Calculated properties

With ωB97X-D3(BJ), we obtain for gaseous Rh(Me-amd)(C2H4)2 (name: (N,N'-dimethylacetamidinato)bis(ethylene)rhodium) a net Hirshfeld charge on the Rh atom of 0.35 e, a Hirshfeld charge on the N,N'-dimethylacetamidinato ligand of -0.16 e and a Hirshfeld charge on each ethylene ligand of -0.09 e.

Calculations on gaseous Rh(acac)(cod)⁺ (doublet, cation of: (acetylacetonato)(1,5-cyclooctadiene)rhodium) with ωB97X-D3(BJ) yield a net Hirshfeld charge on the Rh atom of 0.59 e, a net charge on the acac moiety from Hirshfeld population analysis of -0.03 e, a Hirshfeld charge on the 1,5-cyclooctadiene ligand of 0.44 e, a Hirshfeld spin population on the Rh atom of 0.94, a Hirshfeld spin population on the acetylacetonato ligand of 0.04 and a Hirshfeld spin population on the 1,5-cyclooctadiene ligand of 0.02.

Calculations on gaseous RhI2⁻ (triplet, anion of: rhodium diiodide) with ωB97X-D3(BJ) yield a net Hirshfeld charge on the Rh atom of -0.03 e, a charge on each iodine atom by Hirshfeld partitioning of -0.49 e, a Hirshfeld spin population on the Rh atom of 1.82 and a Hirshfeld Nα − Nβ for each I atom of 0.09.

With ωB97X-D3(BJ), we obtain for gaseous RhH(PF3)⁺ (doublet, cation of: hydrido(trifluorophosphine)rhodium) a net Hirshfeld charge on the Rh atom of 0.62 e, a net Hirshfeld charge on the H atom of 0.02 e, a net Hirshfeld charge of the PF3 fragment of 0.37 e, a Hirshfeld spin population on the Rh atom of 0.96, a Hirshfeld spin population on the H atom of -0.01 and a Hirshfeld spin population on the trifluorophosphine ligand of 0.04.

With ωB97X-D3(BJ), we obtain for gaseous RhFCl2⁻ (quartet, anion of: dichlorofluororhodium) (remark: a ground state's spin is unsure) a net Hirshfeld charge on the Rh atom of 0.39 e, a net Hirshfeld charge on the F atom of -0.45 e, a charge on each chlorine atom by Hirshfeld partitioning of -0.47 e, a Hirshfeld spin population on the Rh atom of 2.45, a Hirshfeld spin population on the F atom of 0.18 and a Hirshfeld Nα − Nβ for each Cl atom of 0.18.

Calculations on gaseous Rh(EtCp)(C2H4)⁺ (doublet, cation of: (ethylcyclopentadienyl)(ethylene)rhodium) with ωB97X-D3(BJ) yield a net Hirshfeld charge on the Rh atom of 0.48 e, a total Hirshfeld charge of the C2H5C5H4 fragment of 0.39 e, a Hirshfeld charge of the ethene ligand of 0.14 e, a Hirshfeld spin population on the Rh atom of 0.63, a Hirshfeld spin population on the ethylcyclopentadienyl ligand of 0.25 and a Hirshfeld spin population on the ethylene ligand of 0.11.

With ωB97X-D3(BJ), we obtain for gaseous RhCl2(OH)⁺ (doublet, cation of: dichloro(hydroxo)rhodium) a net Hirshfeld charge on the Rh atom of 0.78 e, a charge on each chlorine atom by Hirshfeld partitioning of 0.07 e, a Hirshfeld charge on the hydroxyl group of 0.07 e, a Hirshfeld spin population on the Rh atom of 0.58, a Hirshfeld Nα − Nβ for each Cl atom of 0.15 and a spin population (Hirshfeld) of the hydroxido ligand of 0.11.

Calculations on gaseous RhH(PF3)⁻ (doublet, anion of: hydrido(trifluorophosphine)rhodium) with ωB97X-D3(BJ) yield a net Hirshfeld charge on the Rh atom of -0.29 e, a net Hirshfeld charge on the H atom of -0.30 e, a net Hirshfeld charge of the PF3 fragment of -0.41 e, a Hirshfeld spin population on the Rh atom of 1.04, a Hirshfeld spin population on the H atom of 0.00 and a Hirshfeld spin population on the trifluorophosphine ligand of -0.04.

Calculations on gaseous RhCl2Br⁺ (quartet, cation of: bromodichlororhodium) with ωB97X-D3(BJ) (remark: a ground state's spin is unsure) yield a net Hirshfeld charge on the Rh atom of 0.61 e, a charge on each chlorine atom by Hirshfeld partitioning of 0.06 e, a net Hirshfeld charge on the Br atom of 0.28 e, a Hirshfeld spin population on the Rh atom of 1.61, a Hirshfeld Nα − Nβ for each Cl atom of 0.41 and a Hirshfeld spin population on the Br atom of 0.56.

With ωB97X-D3(BJ), we obtain for gaseous Rh(SiH3)(CO)4⁻ (doublet, anion of: tetracarbonyl(silyl)rhodium) a net Hirshfeld charge on the Rh atom of 0.11 e, a Hirshfeld charge of the silyl group of -0.29 e, a least positive net Hirshfeld charge on one coordinated CO of -0.30 e, a most positive carbonyl ligand charge (Hirshfeld) of -0.18 e, a Hirshfeld spin population on the Rh atom of 0.21 and a Hirshfeld spin population of the silyl group of 0.10.

With ωB97X-D3(BJ), we obtain for gaseous Rh(CO)2(NO)⁻ (doublet, anion of: dicarbonyl(nitrosyl)rhodium) a net Hirshfeld charge on the Rh atom of -0.01 e, a Hirshfeld fragment charge of each CO ligand of -0.28 e, a Hirshfeld charge on the nitrosyl ligand of -0.43 e, a Hirshfeld spin population on the Rh atom of -0.20, a Hirshfeld spin density on each carbonyl ligand of 0.06 and a Hirshfeld spin population on the nitrosyl ligand of 1.09.

Calculations on gaseous Rh(Me-amd)(CO)2⁺ (doublet, cation of: dicarbonyl(N,N'-dimethylacetamidinato)rhodium) with ωB97X-D3(BJ) yield a net Hirshfeld charge on the Rh atom of 0.27 e, a Hirshfeld charge on the N,N'-dimethylacetamidinato ligand of 0.54 e, a Hirshfeld fragment charge of each CO ligand of 0.09 e, a Hirshfeld spin population on the Rh atom of 0.16, a Hirshfeld spin population on the N,N'-dimethylacetamidinato ligand of 0.83 and a Hirshfeld spin density on each carbonyl ligand of 0.01.